compound & theory & remark & thermochemical threshold energy at 0 K [eV] \\
\hline
the gas-phase dissociative ionization e⁻ + ReO2F → ReOF⁺ + O + 2 e⁻ & ωB97M-V//ωB97X-D3(BJ) & not checked against measurements & 15.99 \\